Calculated properties

## TiRhPdCu in Pmmm
LDA results
remark: doubtful: it includes the strain energy of another functional's geometry
formation energy: -0.59 eV per atom